Within DFT (r2SCAN), an H atom (neighbours Zn at 1.61 Å (which has 2 O), Ga at 1.96 Å (5 O); nearest O at 2.52 and 2.57 Å) at an O vacancy holding two H (charge 0; as two H on metals; the missing O was bonded to 1 Ga and 3 Zn; nearest metals Zn at 1.7 Å, Zn at 1.9 Å, Zn at 1.9 Å, Ga at 2.4 Å and In at 3.5 Å) in amorphous InGaZnO_x (In/Ga/Zn molar ratio 1/2/1) (remark: such values missed their lab check, which had only other elements; a learned potential made the glass; includes a lasting rearrangement of the glass) is found to have a ²H quadrupole coupling constant C_Q of 0.059 MHz and an electric field gradient asymmetry parameter of 0.19. Hf0.5Zr0.5O2 (Pca2₁) doped with Si at 6.25% of the cation sublattice ((111) film at 0% biaxial strain, one quasi-random Hf15Zr15Si2O64 cell) was studied in r2SCAN+rVV10 (remark: not checked against measurements), where its cell length a equals 5.276 Å, its lattice constant b equals 5.029 Å and its unit-cell dimension along the c axis equals 5.039 Å. Within ωB97M-V/SMD//B3LYP-D4, the aqueous cleavage of the Si-N bond of SiF3-NHSiH3 (a cluster model of silicon nitride) by H3PO4 with H3O⁺ (3 further explicit waters, etchant at 1 mol/L, its parts already together, associative path) (remark: this method missed its lab check) is found to have a relative electronic energy of the pre-reactive complex (separated reactants set to zero) of -36.4 kJ mol⁻¹, an electronic energy of TS1 (Si–O bond formation) relative to the isolated reactants of -36.9 kJ mol⁻¹, an electronic energy of INT1 (adduct) relative to the isolated reactants of -49.6 kJ mol⁻¹, an electronic energy of TS2 (H transfer) relative to the separated reactants of -32.9 kJ mol⁻¹, an INT2 (adduct) electronic energy relative to infinitely separated reactants of -80.1 kJ mol⁻¹ and an electronic energy of the third transition state relative to the separated reactants (Si-O forms and H transfer) of -64.6 kJ/mol. Within ωB97M-V//ωB97X-D3(BJ), the gas-phase ion-pair formation e⁻ + NbO(OH) → NbO⁺ + OH⁻ + e⁻ (remark: not checked against measurements) is found to have a thermochemical threshold E_th(0 K) of 9.97 eV. Within PBEsol (partly with r2SCAN force constants) + T-matrix and Boltzmann transport, a Cl-for-O substitution in monoclinic gallium(III) oxide (threefold (two octahedral Ga neighbors) O site, charge +1, no free-carrier scattering, 1e20 defects/cm³, averaged over directions) (remark: the same calculation in r2SCAN missed its lab check on dopants that give free carriers; the defect's scattering is probably a little low) is found to have a lattice thermal conductivity κ_L at 300 K including only the force-constant perturbation of the defect of 15.3 W/m-K. Within B3LYP-D4/C-PCM with 12 explicit outer waters, NH2O(1−) (solvent: water) (singlet; ligand, in any protonation state: hydroxylamine) is found to have a mean count of donated hydrogen bonds to outer-sphere water of 0.0 and an average number of HBs accepted from the outer solvating waters of 4.7. An isolated 3.01 nm thick (111) slab of ruthenium aluminide [Pm-3m, No. 221] (35 atomic layers, both faces Al-terminated) was studied in DFT (r2SCAN) (remark: this method missed its lab check on elements' work functions), where its WF equals 4.55 eV. Within DFT (r2SCAN), an In atom (bonded to 5 O at 2.08 to 2.33 Å) in amorphous InGaZnO_x (In/Ga/Zn molar ratio 5/1/6) (defect-free, quenched sample 3) (remark: such values missed their lab check, which had only other elements; a learned potential made the glass) is found to have a ¹¹⁵In C_Q of -211 MHz and an electric field gradient asymmetry parameter of 0.11. the gas-phase reaction Ti(NMe2)4(OH2) → Ti(NMe2)4 + H2O was studied in CCSD(T)//PBE0-D3(BJ) (remark: not checked against measurements; a ligand is only loosely held), where its bond dissociation enthalpy (BDE) at 298 K equals 20.4 kJ mol⁻¹. thermal ALD of WSi2 on Si-terminated tetragonal WSi2(112) using WCl6 and then SiH2I2 (doses: 10 Pa for 2 s then 100 Pa for 10 s, with 5 s purges) was studied in a mean-field microkinetic model on optB88-vdW//rev-vdW-DF2 (worse than guessing on published processes) (remark: this model missed its lab check; some by-products' volatility is assumed; saturation is unsure, as dense layers rebuild the surface; no growth of WSi2, with solid WCl4 favoured; that may be false, as this functional puts deposition too far uphill; not yet steady), where its net Si GPC at 100 °C equals 0.00 atoms/nm² and its net W GPC at 100 °C equals 0.00 atoms/nm². Within LAK, MoPt [Pmma] (r2SCAN structure, axes b < a < c) is found to have a (ρ₀λ)_a, constant mean free path of 9.37 ×10⁻¹⁶ Ω m², a ρλ along the b axis at constant λ of 7.73 ×10⁻¹⁶ Ω m², a ρλ along the c axis at constant λ of 22.0 ×10⁻¹⁶ Ω m² and a ρ×λ figure of merit (constant mean free path, from the isotropic average of the conductivity tensor) of 10.7 ×10⁻¹⁶ Ω m². Within LAK on r2SCAN geometries, an O atom (bonded to 2 In and 1 Ga; 3.97 Å from the defect) at interstitial H (charge +1; as a hydroxyl; nearest metals Zn at 2.4 Å, Zn at 2.5 Å, In at 2.7 Å, Ga at 2.7 Å and Zn at 2.8 Å) in non-crystalline InGaZnO4 formed by cooling at 3 kelvin per picosecond (remark: such values missed their lab check; a learned potential made the glass; includes a lasting rearrangement of the glass) is found to have a nuclear quadrupole coupling constant C_Q of ¹⁷O of 4.90 MHz. Within r2SCAN+rVV10, MoCl5 adsorbed on a full inhibitor layer of dichlorodimethylsilane (bound by SiMe2Cl2 + H* → SiC2H6Cl* + HCl; 2.8 per nm²), less one molecule per cell, on amorphous SiO2 with 4.1 OH/nm² (1.45 nm² cell) (remark: not checked against measurements; one patch of a glass that a learned potential made; the slab has a lower form) is found to have an E_ads of the molecule (negative = bound) of -0.67 eV. gaseous RhBr⁺ (cation of: rhodium monobromide) was studied in ωB97M-V//ωB97X-D3(BJ), where its multiplicity of the most stable spin state equals 4. Within rev-vdW-DF2, SiCl3CH2CHCH2 adsorbed on Si-terminated PtSi(011) (axes b < a < c) (remark: this method missed its lab check) is found to have an E_ad (negative = bound) of -1.79 eV and an E_f (vs. CH4(g), SiH4(g), HCl(g), H2(g)) of -1.36 eV. Within r2SCAN with a full core hole, an O atom (neighbours Ga at 1.82 Å (which has 4 O), Ga at 1.92 Å (5 O), Zn at 1.92 Å (4 O)) in amorphous In-Ga-Zn oxide (In:Ga:Zn = 2:1:2) (defect-free, quenched sample 1, 1 eV broadening, energy scale calibrated to ZnO's measured peak) (remark: not checked against measurements; a learned potential made the glass) is found to have an O K-edge absorption cross section at the 1st of 2 peaks of 1.14 Mb and an absolute height of the 2nd of 2 peaks in the oxygen K-edge absorption spectrum of 0.87 Mb. The coherent (111) twin boundary in beryllium selenide [F-43m, No. 216] (a rotation twin, repeated every 36 Å) was studied in TASK on r2SCAN geometries (remark: not checked against measurements), where its calculated reference band gap, defect-free bulk equals 3.982 eV. A P-for-Co substitution in cobalt monosilicide [P2_13, No. 198] was studied in DFT (r2SCAN), where its ΔV_rel, 216-site supercell equals 7.4 Å³, its distance from the point-defect atom to the closest silicon atom equals 2.24 Å, its distance of the P defect atom from the centre of its site equals 0.45 Å and its QTAIM charge of the P defect atom equals -1.00 e. Within ωB97X-D3(BJ), gaseous OiPr⁺ (singlet, rearranged, cation of: isopropoxyl radical) is found to have a Hirshfeld charge q(O) of -0.03 e. an adlayer of iPr-amd on Si-terminated CoSi2(111) (1.49 nm² cell, iPr-amd: N,N'-diisopropylacetamidinate) was studied in rev-vdW-DF2 (remark: not checked against measurements), where its integral formation energy per adsorbate at 0.7 nm⁻² coverage, vs. CH4(g), NH3(g) and H2(g) equals 5.25 eV, its integral formation energy per adsorbate at 1.3 nm⁻² coverage, vs. CH4(g), NH3(g) and H2(g) equals 5.33 eV, its integral formation energy per adsorbate at 2.0 nm⁻² coverage, vs. CH4(g), NH3(g) and H2(g) equals 5.77 eV and its integral formation energy per adsorbate at 2.7 nm⁻² coverage, vs. CH4(g), NH3(g) and H2(g) equals 6.41 eV. An ordered monolayer of the amine C6H7N (R-NH2 → RNH2*, R = phenyl) on bare Ru(0001) (3.17 molecules per nm², 1 per cell) was studied in BEEF-vdW on rev-vdW-DF2 geometries (remark: this kind of calculation missed its lab check; such changes were mostly too negative), where its Φ_coated − Φ_uncoated equals -1.95 eV. Within r2SCAN+rVV10, a freestanding ZrO2 membrane with (001) faces and 4 cation layers, derived from the monoclinic P21/c polymorph (in-plane lattice relaxed, with areas as cut, bare) (remark: not checked against measurements; the film left that phase as it relaxed, and what it became depends on the search) is found to have a lower principal in-plane strain from the bulk's lattice (positive if tensile) of -8.23 %, a higher principal in-plane strain from the bulk's lattice (positive if tensile) of 6.33 % and an energy gained by relaxing the in-plane lattice of 235.2 meV per cation. Within r2SCAN+rVV10, the reaction Al-N + HBr → Al-Br + H-N of one molecule with one Al-N bond in amorphous AlN (at one 1.9 Å bond picked as typical, with the attacked Al bonded to 4 N, and the leaving N to 4 Al at angles of 112°, 116° and 121° to the bond) (remark: a learned potential made the glass) is found to have a calculated E_LUMO − E_HOMO at Γ for the starting cell without the molecule of 2.92 eV. Within scalar-relativistic r2SCAN, the Ni–Hg pair (neutral atoms, isolated) (lowest electronic state found, spin-unrestricted) is found to have a ⟨S**2⟩ at r = 0.8 Å of 0.00, a ⟨S**2⟩ at r = 0.9 Å of 2.01, a ⟨S**2⟩ at r = 1 Å of 2.01, a ⟨S**2⟩ at r = 1.1 Å of 2.04, a ⟨S**2⟩ at r = 1.2 Å of 0.00 and a ⟨S**2⟩ at r = 1.3 Å of 0.00. Within harmonic transition-state theory on optB88-vdW//rev-vdW-DF2, the dissociation of adsorbed MoO(NH2)Cl2 into adsorbed MoO(NH2)Cl and Cl on Mo/N-terminated β-Mo2N(001) (remark: the same calculation in rev-vdW-DF2 missed its lab check on barriers; the program warned about an electronic state) is found to have a lg(k_fwd/s⁻¹) at 200 °C of 7.5, a lg(k_fwd/s⁻¹) at 300 °C of 8.5, a lg(k_fwd/s⁻¹) at 400 °C of 9.2 and a log₁₀(k_−1/s⁻¹), reverse step, per site with θ = 1 for each reacting adsorbate, T = 300 °C of 10.1. Cr on Hf's site in monoclinic HfO2 [P21/c] (charge +1, spin 1/2, about C1 symmetry, nucleus: Hf with 7 O at 2.02 to 2.25 Å, 3.1 Å from the atom with the most spin) was studied in PBEsol on HSE06 geometries, where its N↑ − N↓ in the atom's Voronoi cell equals 0.007 electrons. Al–vacancy pair on the Ti sublattice in Al2Ti [Cmmm, No. 65] (with the a axis shorter than b) was studied in DFT (r2SCAN) (remark: this method missed its lab check on diffusion in compounds; may not be converged with the cell's size; uses lower magnetic states in which it wasn't relaxed), where its b-axis migration barrier equals 2.53 eV, its total diffusion barrier along the b axis including defect formation, at stoichiometry and 300 °C equals 4.97 eV and its activation energy for b-axis migration, measured from the lowest-lying metastable configuration on the path equals 2.44 eV. thermal ALD of Al3Ti on Al-terminated Al3Ti(110) from Ti(CH3CH(CH3)O)4, then AlH3(N(CH3)3) (doses: 10 Pa for 2 s then 100 Pa for 10 s, with 5 s purges) was studied in a mean-field microkinetic model on RPBE//rev-vdW-DF2 (worse than guessing on published processes) (remark: this model missed its lab check; the model has no sink for the precursor's carbon, so any that stays limits growth; saturation is unsure, as dense layers rebuild the surface; the cycles deposit an excess of the co-reactant's metal; the co-reactant alone keeps depositing its own metal), where its net Al GPC at 100 °C equals 320000 atoms/nm², its net Ti GPC at 100 °C equals 0.00 atoms/nm², its net Al GPC at 200 °C equals 1.7e+06 atoms/nm², its net Ti GPC at 200 °C equals 0.00 atoms/nm², its net Al GPC at 300 °C equals 1.6e+06 atoms/nm² and its net Ti GPC at 300 °C equals 0.00 atoms/nm². A free-standing 4.03 nm thick (111) film of Ag [Fm-3m] (17 atomic layers, 300 K, current along [10-1]) was studied in PBEsol on rescaled r2SCAN geometries (remark: not checked against measurements), where its ballistic conductance divided by width (G_b/W) equals 46.8 G₀/nm, its conductance per unit cross-section in the ballistic limit equals 0.911 ×10¹⁵ S/m², its per-area ballistic conductance ratio (G/A)/(G/A)_bulk equals 0.985 and its σ/σ_bulk (same constant τ) equals 0.934. the gas-phase dissociative electron attachment e⁻ + Si(NMe2)3(NEtMe) → Si(NMe2)3⁻ + NEtMe was studied in B2GP-PLYP-D3(BJ)//ωB97X-D3(BJ) (remark: not checked against measurements), where its thermochemical threshold E_th(0 K) equals 3.27 eV. Within r2SCAN+rVV10 with HSE06 band edges + a hydrogenic model with r2SCAN's band mass, an As-for-Te substitution in tellurantimony (antimony(III) telluride) (on the 6c site with 3 Sb neighbours at a mean 3.00 Å, in the growth that favours it most, with chemical potentials relative to the elements of 0 eV for As and -0.2 eV for Te) (remark: an unsure finite-size correction; not checked against measurements) is found to have a charge-state 0 formation energy (E_F at the VB maximum) of 0.32 eV. Mg in place of one Si atom 1.4 Å below the Si-terminated MnP-type RhSi(011) surface (axes b < a < c) was studied in RPBE on rescaled rev-vdW-DF2 geometries (remark: the same calculation in rev-vdW-DF2 missed its lab check on pure metals), where its substitutional formation energy E_form (Mg supplied by solid magnesium, Si removed to solid silicon) equals 1.65 eV and its energy of segregation from the corresponding site 4.2 Å deep to this site (negative if favorable) equals 0.14 eV.